crystal & case & theory & remark & result \\
\hline
C$_2$H$_4$* dissociation to CH$_2$CH* + H* at the (111) surface of platinum & - & harmonic transition-state theory on rev-vdW-DF2 & this method missed its lab check on barriers & log10 of the forward rate constant in s⁻¹ (200 °C) 6.5; log10 of the forward rate constant in s⁻¹ (300 °C) 7.6; log10 of the forward rate constant in s⁻¹ (400 °C) 8.4; log10 of the backward rate constant in s⁻¹ (300 °C, per site at unit coverages) 6.9; log10 of the reaction probability per collision from the gas (300 °C) 0.0 \\
reaction Rh(acac)3* → Rh(CH3C(O)CHC(CH2)O)(acac)2* + H* on Rh(111) precovered with 3.8 CO per nm² & 1.57 nm² cell, acac: acetylacetonate & harmonic transition-state theory on rev-vdW-DF2 & this method missed its lab check on clean surfaces' barriers; the barrier may be too high, as the path starts above the reactants' lowest state; may be too fast, as any rise to the separated fragments isn't counted & log10 of the forward rate constant in s⁻¹ (200 °C) 10.5; log10 of the forward rate constant in s⁻¹ (300 °C) 11.1; log10 of the forward rate constant in s⁻¹ (400 °C) 11.5 \\
H transfer from adsorbed SiHN(CH$_3$)$_2$ to the Si/Ti-terminated C54-TiSi$_2$(131) surface (unit cell with a < b < c) to give SiN(CH$_3$)$_2$* and H* & - & harmonic transition-state theory on optB88-vdW//rev-vdW-DF2 & the same calculation in rev-vdW-DF2 missed its lab check on barriers & log10 of the forward rate constant in s⁻¹ (200 °C) 9.4; log10 of the forward rate constant in s⁻¹ (300 °C) 10.2; log10 of the forward rate constant in s⁻¹ (400 °C) 10.7; log10 of the backward rate constant in s⁻¹ (300 °C, per site at unit coverages) 9.4 \\
the reaction chain-C6* → CCCCC* + C* on Si-terminated NbSi2(10-12) & chain-C6: a chain of bare carbon atoms & harmonic transition-state theory on optB88-vdW//rev-vdW-DF2 & the same calculation in rev-vdW-DF2 missed its lab check on barriers; the surface itself rearranges & log10 of the forward rate constant in s⁻¹ (200 °C) -8.0; log10 of the forward rate constant in s⁻¹ (300 °C) -4.2; log10 of the forward rate constant in s⁻¹ (400 °C) -1.5; log10 of the backward rate constant in s⁻¹ (300 °C, per site at unit coverages) 1.0 \\
AlHI$_2$* dissociation to AlHI* + I* at the (110) surface of molybdenum & - & harmonic transition-state theory on rev-vdW-DF2 & this method missed its lab check on barriers; a bond is so stretched that an adsorbate may be little more than its pieces & log10 of the forward rate constant in s⁻¹ (200 °C) 10.5; log10 of the forward rate constant in s⁻¹ (300 °C) 10.8; log10 of the forward rate constant in s⁻¹ (400 °C) 11.0 \\
surface decomposition of SiF2I2* to SiFI2* + F* on the Si termination of CoSi2(111) & - & harmonic transition-state theory on optB88-vdW//rev-vdW-DF2 & the same calculation in rev-vdW-DF2 missed its lab check on barriers; the path may rise further; only an estimate, as no saddle converged & log10 of the forward rate constant in s⁻¹ (200 °C) 1.7; log10 of the forward rate constant in s⁻¹ (300 °C) 3.6; log10 of the forward rate constant in s⁻¹ (400 °C) 4.9; log10 of the backward rate constant in s⁻¹ (300 °C, per site at unit coverages) -1.3; log10 of the reaction probability per collision from the gas (300 °C) -8.7 \\
the reaction CHCCHCHCHC* → CCHCHCHC* + CH* on Ir(111) & - & harmonic transition-state theory on rev-vdW-DF2 & this method missed its lab check on barriers & log10 of the forward rate constant in s⁻¹ (200 °C) 3.9; log10 of the forward rate constant in s⁻¹ (300 °C) 5.7; log10 of the forward rate constant in s⁻¹ (400 °C) 7.0; log10 of the backward rate constant in s⁻¹ (300 °C, per site at unit coverages) -0.4 \\
Ta(NH$_2$)F$_2$* dissociation to Ta(NH)F$_2$* + H* over ε-TaN(10$\bar{1}$1) with N termination & - & harmonic transition-state theory on RPBE//rev-vdW-DF2 & - & log10 of the forward rate constant in s⁻¹ (200 °C) 1.4; log10 of the forward rate constant in s⁻¹ (300 °C) 3.4; log10 of the forward rate constant in s⁻¹ (400 °C) 4.8; log10 of the backward rate constant in s⁻¹ (300 °C, per site at unit coverages) -6.4 \\
elementary step CH$_3$NH$_2$* + * → CH$_3$* + NH$_2$* on Ru(10$\bar{1}$1) & - & harmonic transition-state theory on optB88-vdW//rev-vdW-DF2 & the same calculation in rev-vdW-DF2 missed its lab check on barriers & log10 of the forward rate constant in s⁻¹ (200 °C) -3.8; log10 of the forward rate constant in s⁻¹ (300 °C) -0.8; log10 of the forward rate constant in s⁻¹ (400 °C) 1.2; log10 of the backward rate constant in s⁻¹ (300 °C, per site at unit coverages) -7.6; log10 of the reaction probability per collision from the gas (300 °C) -5.3 \\
AlClI_ads → AlI_ads + Cl_ads on aluminum-terminated theta-phase CuAl$_2$(001) & - & harmonic transition-state theory on optB88-vdW//rev-vdW-DF2 & the same calculation in rev-vdW-DF2 missed its lab check on barriers & log10 of the forward rate constant in s⁻¹ (200 °C) 8.3; log10 of the forward rate constant in s⁻¹ (300 °C) 9.1; log10 of the forward rate constant in s⁻¹ (400 °C) 9.6; log10 of the backward rate constant in s⁻¹ (300 °C, per site at unit coverages) 10.5 \\
surface reaction AlH$_3$Cl(ads) + WCl$_4$(ads) → WHCl$_4$(ads) + AlH$_2$Cl(ads) on W(110) & - & harmonic transition-state theory on r²SCAN+rVV10//rev-vdW-DF2 & the same calculation in rev-vdW-DF2 missed its lab check on barriers; only an estimate, as no saddle converged & log10 of the forward rate constant in s⁻¹ (200 °C, per site at unit coverages) 5.4; log10 of the forward rate constant in s⁻¹ (300 °C, per site at unit coverages) 6.7; log10 of the forward rate constant in s⁻¹ (400 °C, per site at unit coverages) 7.7; log10 of the backward rate constant in s⁻¹ (300 °C, per site at unit coverages) 7.6 \\
loss of one N(CH$_3$)$_2$ ligand from Al(N(CH$_3$)$_2$)2(acac)* to form Al(N(CH$_3$)$_2$)(acac)* and N(CH$_3$)$_2$* on the Al/Ni termination of NiAl(110) & acac: acetylacetonate & harmonic transition-state theory on RPBE//rev-vdW-DF2 & - & log10 of the forward rate constant in s⁻¹ (200 °C) 10.9; log10 of the forward rate constant in s⁻¹ (300 °C) 11.3; log10 of the forward rate constant in s⁻¹ (400 °C) 11.5; log10 of the backward rate constant in s⁻¹ (300 °C, per site at unit coverages) 9.4; log10 of the reaction probability per collision from the gas (300 °C) -9.3 \\
reaction RhCp(CO)* → Rh(Cp)* + CO* on Si-terminated MnP-type RhSi(011) (axes b < a < c) & - & harmonic transition-state theory on optB88-vdW//rev-vdW-DF2 & the same calculation in rev-vdW-DF2 missed its lab check on barriers & log10 of the forward rate constant in s⁻¹ (200 °C) 12.4; log10 of the forward rate constant in s⁻¹ (300 °C) 12.4; log10 of the forward rate constant in s⁻¹ (400 °C) 12.5; log10 of the backward rate constant in s⁻¹ (300 °C, per site at unit coverages) 11.4 \\
Al–Me-amd bond scission in Al(Me-amd)(CH$_3$)$_2$* to Al(CH$_3$)$_2$* + Me-amd* on the Al/Rh-terminated RhAl(110) slab & Me-amd: N,N'-dimethylacetamidinate & harmonic transition-state theory on r²SCAN+rVV10//rev-vdW-DF2 & the same calculation in rev-vdW-DF2 missed its lab check on barriers; only an estimate, as no saddle converged & log10 of the forward rate constant in s⁻¹ (200 °C) 12.2; log10 of the forward rate constant in s⁻¹ (300 °C) 12.3; log10 of the forward rate constant in s⁻¹ (400 °C) 12.4; log10 of the backward rate constant in s⁻¹ (300 °C, per site at unit coverages) 10.9; log10 of the reaction probability per collision from the gas (300 °C) 0.0 \\
decomposition of CH$_3$NH* into CH$_3$N* and H* over Ni/Si-terminated NiSi(010) (lattice constants ordered b < a < c) & - & harmonic transition-state theory on RPBE//rev-vdW-DF2 & - & log10 of the forward rate constant in s⁻¹ (200 °C) 3.8; log10 of the forward rate constant in s⁻¹ (300 °C) 5.5; log10 of the forward rate constant in s⁻¹ (400 °C) 6.7; log10 of the backward rate constant in s⁻¹ (300 °C, per site at unit coverages) 2.3 \\
decomposition of surface-bound cyclo[CH(SiCl)CHCHCHCH] to surface cyclopentadienyl and surface SiCl on TaSi$_2$(10$\bar{1}$2) terminated by Si & - & harmonic transition-state theory on optB88-vdW//rev-vdW-DF2 & the same calculation in rev-vdW-DF2 missed its lab check on barriers & log10 of the forward rate constant in s⁻¹ (200 °C) 6.8; log10 of the forward rate constant in s⁻¹ (300 °C) 8.1; log10 of the forward rate constant in s⁻¹ (400 °C) 9.0; log10 of the backward rate constant in s⁻¹ (300 °C, per site at unit coverages) 6.4 \\